First-principles data

Calculations on amorphous Sb58Se42 with r2SCAN+rVV10 (remark: a learned potential made the glass) yield an average Sb Born effective charge Z* of 1.88 e and an average Se Born effective charge Z* of -2.60 e. Calculations on amorphous HfO2-Ta2O5 (molar ratio 88.9:11.1) with r2SCAN+rVV10 (remark: a learned potential made the glass) yield an average Hf Born effective charge Z* of 5.05 e, an average O Born effective charge Z* of -2.49 e and an average Ta Born effective charge Z* of 5.96 e.